First-principles data

[GGA-PBEsol] Co2Ir (P-3m1), Ni at the Co position (Ni_Co) (site 4 of 4), 12.5% Ni (remark: not the ground state): density of states within about 0.4 eV of the Fermi energy = 1.143 states/eV per atom, electron spin polarization in an energy window around EF = -19.88 %, total spin moment per cell = 12.82 Bohr magnetons, maximum site-projected spin moment = 1.754 Bohr magnetons